{"formula": "rucklidgeite (PbBi2Te4)", "case": "two-dimensional crystal, number of layers: 2", "xc": "rev-vdW-DF2", "valence band maximum below the vacuum level [eV]": 5.2}
{"formula": "Ta2O5", "sg": "Cmmm, orthorhombic", "case": "(010) surface, 19.5 Å slab", "xc": "PBEsol", "valence band maximum below the vacuum level [eV]": 5.6}